DFT results

We ran r2SCAN+rVV10 on thulium-doped ZrO2 in the polar Pca2_1 phase, Tm on 6.25% of cation sites with compensating V_O on 1.56% of O sites (stress-free, one Zr30Tm2O63 SQS, most favourable unconstrained ferroelectric reversal path identified in a cell of 32 f.u.) (remark: 4f levels left out) and found that its volume per cation site (TS) is 34.15 Å3 and its calculated bandgap energy (at the transition state) is 4.18 eV. We ran LAK on r2SCAN geometries on an H atom (neighbours In at 1.82 Å (which has 4 O), In at 1.89 Å (3 O); nearest O at 2.65 and 2.82 Å) at an O vacancy holding two H (charge 0; as two H on metals; the missing O was bonded to 4 In; nearest metals In at 1.7 Å, In at 2.4 Å, In at 2.4 Å, In at 2.8 Å and Zn at 3.7 Å) in amorphous In-Zn-O with In:Zn = 2:1 (remark: such values missed their lab check, which had only other elements; a learned potential made the glass; includes a lasting rearrangement of the glass) and found that its C_Q (e²qQ/h) of ²H is 0.062 MHz and its electric field gradient asymmetry parameter is 0.28. We ran ωB97X-D3(BJ) on the gas-phase protonolysis WOCl4 + CH3C(O)OH → WO(CH3C(O)O)Cl3 + HCl and found that its R_W–Cl (reacting bond in reactant 1) is 2.28 Å, its MBO(W–Cl) for the reacting bond in the first reactant is 1.10, its Hirshfeld stockholder charge of the first reactant's tungsten atom is 0.69 e, its H–O bond length (reacting bond, second reactant) is 0.97 Å and its Mayer's bond order for the reacting hydrogen-oxygen bond in the second-listed reactant is 0.95. We ran TASK on r2SCAN geometries on GaN (P63mc) with Mn on 2.78% of the Ga sites (1.2×10²¹ cm⁻³) (periodic array of neutral dopants, at the undoped r2SCAN lattice, site symmetry 3m, no spin-orbit coupling) (remark: not checked against measurements; one dopant per cell can't show mixed charge states) and found that its host-band free-carrier count per dopant is 0.00. We ran PBEsol on magnesium-doped HfO2 in the polar Pca2_1 phase, Mg on 6.25% of cation sites with compensating V_O on 3.12% of O sites (epitaxial constraint: polar phase (111), biaxial strain -2%, orientation of lowest energy for this phase, 1 SQS, Hf30Mg2O62) (remark: not checked against measurements) and found that its smallest pseudocubic lattice constant is 4.995 Å, its intermediate pseudocubic lattice parameter is 5.019 Å and its longest pseudocubic axis is 5.172 Å. When a lone Ir ad-atom on Pd(111) is calculated with transition-state theory on r2SCAN+rVV10 with PBEsol's prefactor (remark: this method missed its lab check on barriers; the slab's magnetism may be an artefact), the k_hop per path along the easiest direction (T = 25 °C) is 2.1e+10 s⁻¹ and the k_hop per path along the easiest direction (T = 100 °C) is 5.3e+10 s⁻¹. When an O atom (in C2H5O; bonded to C, and to Sn of the surface; accepting 2 H bonds from O) of the adsorbed product of the step OH* + EtOH → OEt* + H2O on hydroxylated SnO2(110) surface of rutile carrying 4.7 terminal plus 4.7 bridging OH per nm² (at a coverage of 0.78/nm²) is calculated with PBEsol ΔSCF on r2SCAN+rVV10 geometries (remark: its lab check passed, but had no case like this; the product may have lower forms), the binding energy Eb of the oxygen 1s level with respect to the vacuum level of the surface without adsorbates (calibrated to one measured line) is 536.24 eV and the O 1s core-level shift with respect to the substrate line is 0.29 eV. When La at the Σ5 (210)[001] symmetric tilt grain boundary in bcc Mo (one solute atom per 0.89 nm²) is calculated with RPBE (remark: only its sign in r2SCAN was checked against measurements), the free-surface minus interface segregation energy per solute atom (Rice-Wang, negative = embrittling), with the solute at its as-cleaved surface site is -1.79 eV. When the Sc(In) defect in cubic In2O3 (In site with C2 symmetry, charge state +2, free-carrier scattering neglected, defect concentration 1 × 10²⁰ cm⁻³) is calculated with HSE06 (partly with r2SCAN force constants) + T-matrix and Boltzmann transport (remark: the same calculation in r2SCAN missed its lab check on dopants that give free carriers; the defect's scattering is probably a little low), the mean phonon-defect scattering rate at 0.5 THz (force-constant perturbation only) is 0.032 ns⁻¹, the mean phonon-defect scattering rate at 1 THz (force-constant perturbation only) is 0.49 ns⁻¹, the mean phonon-defect scattering rate at 1.5 THz (force-constant perturbation only) is 2.4 ns⁻¹, the mean phonon-defect scattering rate at 2 THz (force-constant perturbation only) is 8.4 ns⁻¹, the mean phonon-defect scattering rate at 3 THz (force-constant perturbation only) is 75 ns⁻¹ and the mean phonon-defect scattering rate at 4 THz (force-constant perturbation only) is 77 ns⁻¹. When the B(Ge)–S(Ge) center in diamond-cubic Ge (experimental lattice parameters, q = 0, S = 1/2, approximately Cs symmetry) is calculated with PBEsol on HSE06 geometries, the net spin magnetization summed over all B sites is 0.03 electrons, the net spin magnetization summed over all Ge sites is 0.89 electrons and the net spin magnetization summed over all S sites is 0.08 electrons. We ran ωB97M-V//ωB97X-D3(BJ) on the gas-phase abstraction Ti(N(CH3)2)2Cl2 + SiCl3 → Ti(N(CH3)2)2Cl + SiCl4 and found that its Eckart tunnelling factor κ at 100 °C for the highest TS is 1, its Eckart tunnelling factor κ at 200 °C for the highest TS is 1, its Eckart tunnelling factor κ at 300 °C for the highest TS is 1 and its Eckart tunnelling factor κ at 400 °C for the highest TS is 1. We ran LAK on r2SCAN geometries on an In atom (bonded to 6 O; 3.63 Å from the defect) at an O vacancy holding one H (charge +1; as H on metal; the missing O was bonded to 1 In and 2 Ga; nearest metals Ga at 1.7 Å, Ga at 1.8 Å, In at 2.6 Å, Ga at 3.3 Å and In at 3.7 Å) in amorphous In-Ga-O with In:Ga = 1:5 (remark: such values missed their lab check, which had only other elements; a learned potential made the glass; the sign means little, as η is near 1) and found that its quadrupole coupling constant C_Q of ¹¹⁵In is -184 MHz. We ran RPBE on rescaled r2SCAN geometries on CTa (Fm-3m, cubic) (remark: not checked against measurements) and found that its ballistic conductance per cross-sectional area of the bulk crystal for [1-21] transport at room temperature is 1.09 ×10¹⁵ S/m². We ran rev-vdW-DF2 on SiH3Cl adsorbed on Si-terminated tetragonal MoSi2(112) precovered with 3.6 (Cp) per nm² (simulation cell of 1.65 nm² in the surface plane) (remark: this method missed its lab check on clean surfaces; the search may have missed a lower arrangement of the layer) and found that its adsorption energy (negative values indicate binding) is -0.29 eV. When an O atom (bonded to 2 Ga and 1 Zn; 1.70 Å from the defect) at interstitial H (charge -1; as a hydroxyl; nearest metals Ga at 2.3 Å, Zn at 2.5 Å, Ga at 2.7 Å, Zn at 2.8 Å and Ga at 2.9 Å) in amorphous Ga-Zn-O with Ga:Zn = 2:1 is calculated with HSE06 on r2SCAN geometries (remark: such values missed their lab check; a learned potential made the glass; metals trap two of the electrons), the nuclear quadrupole coupling constant C_Q of ¹⁷O is 4.46 MHz. We ran r²SCAN on a Zn atom (bonded to 4 O; 3.77 Å from the defect) at interstitial H (charge -1; as a hydroxyl; nearest metals Zn at 2.3 Å, Zn at 2.5 Å, Zn at 2.7 Å, In at 2.7 Å and In at 2.7 Å) in amorphous In-Zn-O with In:Zn = 1:3 (remark: such values missed their lab check; a learned potential made the glass; it may ionize in a larger cell; metals trap two of the electrons, and in HSE06 such forms are almost never as stable as charge +1) and found that its nuclear quadrupole coupling constant C_Q of ⁶⁷Zn is 15.6 MHz and its electric field gradient asymmetry parameter is 0.21.